With DFT (PBEsol), we obtain for a Bi dopant on a Nb site in rhombohedral CHfNNb [R3m, No. 160] (1 in every 7 substituted) an a of 3.206 angstrom, a unit cell dimension c of 15.69 angstrom, a mean distance between the dopant and its 6 nearest neighbours of 2.378 angstrom and a relative change in volume per atom of 3.499 %.

Calculations on the (112̄0) surface of trigonal Cd₂SSe [P3m1, No. 156] (slab thickness = 6.3 Å) with DFT (r2SCAN) yield a valence band maximum below the vacuum level of 6.18 eV.